DFT results

Compound  Case  Theory  Remark  Result
reaction Ru(acac)2(CO)2* → Ru(acac)2(CO)* + CO* on Ru(10-11)  acac: acetylacetonate  rev-vdW-DF2  -  breaking Ru-C bond distance at the TS 2.79 Å; rigid-slab imaginary frequency at the first-order saddle point, given as a positive number 83 cm-1; transition-state net Bader charge of the adsorbate -1.77 e; ZPE(TS) − ZPE(reactant state) 0.02 eV
amorphous mixed oxide of indium, gallium and zinc in the atomic proportions 2:3:1  O atom (bonded to 1 Ga and 2 Zn; 3.96 Å from the defect) at an O vacancy (charge +2; the missing O was bonded to 1 In and 2 Ga; nearest metals Ga at 2.0 Å, In at 2.0 Å, Ga at 3.0 Å, Ga at 3.1 Å and Ga at 3.5 Å)  LAK on r2SCAN geometries  such values missed their lab check; a learned potential made the glass  C_Q(¹⁷O) 4.18 MHz